Simulation summary

Q: What does PBEsol+D3(BJ) give for CdSbO2Cl [No. 11] (remark: doubtful: it includes the strain energy of another functional's geometry)?
A: The heat of formation is -1.34 eV atom⁻¹.